Calculated properties

Compound  Case  Theory  Remark  C_Q (e²qQ/h) of ⁶⁷Zn [MHz]
amorphous form of InGaZnO4  Zn atom (bonded to 4 O; 3.94 Å from the defect) at an O vacancy (charge 0; the missing O was bonded to 2 In, 1 Ga and 1 Zn; nearest metals In at 2.1 Å, Zn at 2.2 Å, In at 2.3 Å, Ga at 2.4 Å and Zn at 3.3 Å)  LAK on r²SCAN geometries  such values missed their lab check; a learned potential made the glass  31.9